Computed values

dissociation of adsorbed CH3CH2OH into adsorbed CH3CHOH and H on CO-precovered Rh(111) (9.9 CO per nm²), surface cell area 1.01 nm²
functional: RPBE//rev-vdW-DF2
remark: includes a transfer of charge that depends on the cell, and is probably overstated; the barrier may be too high, as the path starts above the reactants' lowest state; the barrier may be too low, as DFT didn't follow the whole path
reverse activation barrier from the separately adsorbed products: 1.12 eV

cubic dysprosia, interstitial W atom (W_{i})
functional: DD-RSH-CAM
remark: a lower state may be missing; spin-orbit coupling matters here, and is left out; less sure for a partly filled d or f shell; a charge may not be stable; the host's gap may be too wide; this method missed its lab check
ε(5+/4+) − Ev: 2.52 eV
Ec − ε(5+/4+): 4.22 eV
ε(4+/3+) − Ev: 2.71 eV
Ec − ε(4+/3+): 4.03 eV

Si(001)-(2×1)-Cl surface with the in-plane lattice strained −1.5% from its unstrained value, reaction SiCl2(g) + Cl* → SiCl3* (insertion in a surface bond) at a surface Si atom, 2.29 nm² surface cell
functional: ωB97M-V//r2SCAN+rVV10
remark: not checked against measurements
adsorption energy prior to reaction, negative for binding: -0.32 eV
reaction energy relative to the separated reactants: -1.39 eV

unimolecular decomposition of V(O)H(g) to VO(g) and H(g)
functional: r2SCAN-D4//ωB97X-D3(BJ)
remark: not checked against measurements
bond strength (BDE, 0 K): 2.39 eV

β-silicon nitride, N monovacancy (V_{N}), charge 0, spin 1/2, on the N site with 3 Si at a mean 1.73 Å, about Cs symmetry, nucleus: N with 3 Si at 1.73 to 1.76 Å, 4.25 Å from the atom with the most spin, mean of 2 alike
functional: r2SCAN on HSE06 geometries
remark: in a test radical the isotropic part was over 25% off the all-electron value
a_iso(¹⁴N): 7.98 MHz
b(¹⁴N) in A∥ = a + 2b: 1.04 MHz

the gas-phase dissociative electron attachment e⁻ + RhFCl → RhF⁻ + Cl
functional: PBE0-D3(BJ)//ωB97X-D3(BJ)
remark: not checked against measurements; a ground state's spin is unsure
0 K thermochemical limit for the reaction: 2.34 eV

pair of neutral H and Ni atoms in vacuum, hydrogen projectile, nickel target at rest, energies in the laboratory system, classical scattering by the repulsive branch of the lowest state identified
functional: scalar-relativistic r2SCAN
remark: not checked against measurements
nuclear stopping cross-section εn at an incident energy of 102 eV: 2.42 eV Å²
nuclear stopping cross-section εn at an incident energy of 305 eV: 3.46 eV Å²
nuclear stopping cross-section εn at an incident energy of 1017 eV: 4.17 eV Å²
nuclear stopping cross-section εn at an incident energy of 3052 eV: 3.73 eV Å²

Ta2Si [I4/mcm], interstitial Si
functional: r2SCAN
remark: this method missed its lab check on diffusion in compounds; a lower path may exist
basal-plane migration energy: 2.30 eV
sum of defect formation energy and basal-plane migration barrier, stoichiometric crystal at 300 °C: 7.63 eV

F-covered NiAl(110) at a coverage of 8.7 F atoms/nm², starting from the clean surface, removal of one surface atom as NiF2(g), 0.92 nm² surface cell
functional: r2SCAN+rVV10
remark: not checked against measurements; a rebuilt layer, which a real surface needn't reach; an upper bound
energy cost of removal at the easiest site found, with any ligands abstracted from the surface: 7.85 eV

tetragonal (P42/nmc) Hf0.5Zr0.5O2:Y with Y at a cation-site fraction of 6.25% and compensating V_O at an O-site fraction of 1.56%, -2% biaxial strain relative to the polar phase's (001) plane, lowest-energy orientation for this phase, one Hf15Zr15Y2O63 SQS cell
functional: r2SCAN
remark: not checked against measurements
ε∞ (mean): 4.86

the coincidence interface of Al3Sc(111) with O-terminated α-quartz SiO2(0001), matched at 3:4 surface cells, rotated by 30°, SiO2 strained by 1.7% and 1.7%
functional: r2SCAN
remark: an idealized interface; the partner has distorted; a lower structure may exist
shortest Al–O interatomic distance across the interface: 1.75 Å
shortest Al–Si interatomic distance across the interface: 2.98 Å
shortest Sc–O interatomic distance across the interface: 2.05 Å
shortest Sc–Si interatomic distance across the interface: 3.06 Å

SiOCH model surface of methylated a-SiO2 (2.8 Si-CH3/nm², 1.4 OH/nm²), reaction O-H* + Mo(cht)(CO)3 → O-Mo(CO)3(cht·H)* (Mo(cht)(CO)3 = tricarbonyl(cycloheptatriene)molybdenum), 1.45 nm² supercell
functional: HSE06-D3(BJ)//r2SCAN+rVV10
remark: r2SCAN+rVV10 missed its lab check on barriers; a lower path may exist; a structure isn't fully relaxed; one patch of a glass that a learned potential made; the slab may have a lower form
activation barrier relative to the adsorbed state: 1.00 eV
ΔETS (vs. separated reactants): 0.10 eV

EtSH adsorbed on Ge(100)-(2×1), with one OH and one H on each dimer, and every OH on the same side of the row, 0.78 intact molecules per nm²
functional: r2SCAN+rVV10
net Bader charge of the adsorbate: 0.04 e
adsorption-induced vacuum level shift: 0.01 eV

amorphous In-Zn-O with In:Zn = 1:1, In atom (bonded to 5 O; 3.67 Å from the defect) at interstitial H (charge -1; as a hydroxyl; nearest metals In at 2.3 Å, In at 2.7 Å, Zn at 2.8 Å, In at 2.8 Å and Zn at 3.0 Å)
functional: LAK on r2SCAN geometries
remark: such values missed their lab check, which had only other elements; a learned potential made the glass; it may ionize in a larger cell; metals trap two of the electrons, and in HSE06 such forms are almost never as stable as charge +1; includes a lasting rearrangement of the glass
¹¹⁵In quadrupole coupling C_Q (eQV_zz/h): -161 MHz

reaction MoCp2* + O* → Mo(Cp)* + cyclo[CH(O)CHCHCHCH]* on Mo(321)
functional: RPBE//rev-vdW-DF2
remark: this method puts whole depositions too far uphill
ΔEr (each adsorbed species calculated separately): 1.40 eV

Al substituting for Hf at the 180° domain wall on (010) in ferroelectric orthorhombic (Pca2_1) Hf0.5Zr0.5O2, tetragonal distortion pattern retained, polar layers in registry, cations ordered in alternating (001) planes, q = -1, defect at fractional coordinates (0, 0, 0) of the nonpolar parent, 53 Å² of wall per defect, wall migration without O atoms leaving their cation tetrahedra
functional: PBEsol on r2SCAN+rVV10 geometries
remark: not checked against measurements
ΔE‡ for motion of the undefected domain wall, same area of wall: 0.127 eV

amorphous Ga-Zn-O with Ga:Zn = 1:1, Zn atom (bonded to 4 O; 3.37 Å from the defect) at interstitial H (charge +1; as a hydroxyl; nearest metals Ga at 2.2 Å, Zn at 2.4 Å, Zn at 2.5 Å, Zn at 2.6 Å and Ga at 2.7 Å)
functional: r2SCAN
remark: such values missed their lab check; a learned potential made the glass
⁶⁷Zn quadrupole coupling constant (C_Q): 30.1 MHz
asymmetry parameter η of the electric field gradient tensor: 0.48

Mo in place of one Zr atom 4.6 Å below the Si-terminated ZrSi2(021) surface, axes c < a < b
functional: r2SCAN+rVV10 on rescaled rev-vdW-DF2 geometries
remark: the same calculation in rev-vdW-DF2 missed its lab check on pure metals
E_sub (Mo replacing Zr, solid Mo and Zr as references): 2.00 eV

zinc oxide, substitutional N on the O site paired with substitutional Ga on the Zn site (N_{O}–Ga_{Zn}), charge 0, atom: N with 1 Ga at 1.84 Å and 3 Zn at 1.94 to 1.95 Å, part of the defect
functional: r2SCAN ΔSCF
remark: such values missed their lab check
N 1s core-level shift with respect to N_O in the -1 charge state: 1.04 eV
initial-state contribution to the N 1s core-level shift relative to substitutional N on the O site in charge state -1: 0.89 eV
final-state relaxation contribution to the N 1s BE shift (reference: N on the O sublattice at charge -1): 0.15 eV

hafnium nitride [#225], substitutional Co on the Hf site (Co_{Hf}), chemical-potential range limited by precipitation of the pure elements or by vacancies forming spontaneously, without other compounds as competing phases
functional: PBEsol on r2SCAN geometries
remark: not checked against measurements
E_sol(Co), Hf-rich, μ_Co = E_bulk(Co): 3.49 eV
E_sol(Co), N-rich, μ_Co = E_bulk(Co): 1.59 eV

non-crystalline In–Ga–Zn oxide with [In]:[Ga]:[Zn] = 2:3:1, Zn atom (bonded to 4 O; 3.22 Å from the defect) at an O vacancy holding one H (charge -1; as H on metal; the missing O was bonded to 1 In and 2 Ga; nearest metals Ga at 2.0 Å, In at 2.1 Å, Ga at 2.2 Å, Ga at 2.6 Å and Ga at 3.4 Å)
functional: HSE06 on r2SCAN geometries
remark: such values missed their lab check; a learned potential made the glass; it may ionize in a larger cell; metals trap two of the electrons, and in HSE06 such forms are almost never as stable as charge +1
⁶⁷Zn quadrupole coupling constant (C_Q): 17.1 MHz

Ge on In's site with added H near the interface of amorphous Al2O3 on amorphous In3GaZn2O8, 2.3 Å into the amorphous In3GaZn2O8 from interface 1
functional: HISS
remark: one site in one model; not checked against measurements
DFT reaction energy of passivation against H2 molecules, EF at mid-gap in amorphous In3GaZn2O8 (negative values exothermic): -2.53 eV

pristine Cu(111), B atom (bonded to 2 Cl, and to 2 Cu of the surface) of intact adsorbed BCl2, θ = 1.14 nm⁻²
functional: r2SCAN+rVV10
smallest bonded B–Cl distance: 1.80 Å
longest B–Cl bond: 1.81 Å
shortest B–Cu_surf bond distance: 2.09 Å
d_max(B–Cu) to the surface: 2.10 Å
height above the topmost non-hydrogen atom of the adsorbate-free surface: 1.7 Å

antipolar Pbca phase of Hf0.5Zr0.5O2 with 12.5% cation-site Nb and 6.25% anion-site N substitution, σ = 0, single SQS configuration, Hf14Zr14Nb4O60N4
functional: r2SCAN+rVV10
N effective coordination number: 3.8
d_mean(N), bond length: 2.100 Å
O effective coordination number: 3.4
d_mean(O), bond length: 2.133 Å